{"compound": "low-density a-InGaZnO₄ (ρ = 4.75 g/cm³)", "system": "Zn atom (bonded to 4 O at 1.89 to 1.96 Å), defect-free, melt-quenched sample 8", "method": "HSE06 on r²SCAN geometries", "remark": "such values missed their lab check; a learned potential made the glass", "quadrupole coupling C_Q of ⁶⁷Zn [MHz]": 14.4}
{"compound": "GeSi₃", "space_group": "P4̄m2, #115", "system": "Sr at the Ge position (SrGe), ordered alloy", "method": "r²SCAN with HSE06 band edges", "remark": "a charge may not be stable; a further charge may be stable; this method missed its lab check", "lowest stable charge [e]": -2}
{"compound": "adsorbed CH₃N(CH₃)CH₂C(CH₃)O on Ni/Si-terminated NiSi(111)", "method": "optB88-vdW//rev-vdW-DF2", "remark": "the same calculation in rev-vdW-DF2 missed its lab check", "adsorption energy (negative if bound) [eV]": -2.80, "formation energy (against CH4(g), H2O(g), NH3(g) and H2(g)) [eV]": 2.54}
{"compound": "the aqueous half-reaction [Ru(CH3N5)(OH)(H2O)4]²⁺ + e⁻ ⇌ [Ru(CH2N5)(H2O)5]⁺", "system": "ligand, in any protonation state: 5-aminotetrazolate", "method": "ωB97M-V/SMD//B3LYP-D4 with 12 explicit outer waters", "remark": "the method's mean absolute error on like measurements is 0.19 V", "standard reduction potential vs SHE [V]": 0.13}
{"compound": "gas-phase dissociative electron attachment e⁻ + C5Me5 → C10H14 (SMILES C=C1C(C)=C(C)C(C)=C1C) + H⁻", "system": "parent molecule: pentamethylcyclopentadienyl radical", "method": "CCSD(T)//ωB97X-D3(BJ)", "remark": "not checked against measurements", "thermochemical threshold energy at 0 K [eV]": 1.35}
{"compound": "splitting of chemisorbed WOCl into adsorbed WO and a chlorine adatom on Si-terminated WSi₂(112) with the tetragonal structure", "method": "rev-vdW-DF2", "remark": "this method puts whole depositions too far uphill", "reaction energy (each species adsorbed separately) [eV]": 0.09}
{"compound": "reaction CHCHCHCHC* + O* → CCHCHCHC* + OH* on the Ru(0001) surface", "method": "rev-vdW-DF2", "C-H distance in the transition state (breaking bond) [Å]": 1.47, "H-O distance in the transition state (forming bond) [Å]": 1.29, "magnitude of the transition state's imaginary frequency (rigid slab) [cm-1]": 1582, "net Bader charge on the adsorbate in the transition state [e]": -1.57, "zero-point correction to the forward barrier [eV]": -0.13}
{"compound": "amorphous In-Ga-Zn-O (In:Ga:Zn = 2:3:1)", "system": "In atom (neighbours O at 2.04, 2.12, 2.16 and 2.49 Å; nearest metal Ga at 3.09 Å; 1.72 Å from the defect) with the most spin in its sphere at an O vacancy (charge +1; the missing O was bonded to 2 In and 1 Ga; nearest metals In at 1.7 Å, Ga at 1.8 Å, In at 2.5 Å, Ga at 2.9 Å and Zn at 3.0 Å)", "method": "r²SCAN", "remark": "a learned potential made the glass; this form is never the stable one in HSE06", "net s spin on the atom (in its PAW sphere) [electrons]": 0.071, "net p spin on the atom (in its PAW sphere) [electrons]": 0.056, "net d spin on the atom (in its PAW sphere) [electrons]": 0.007}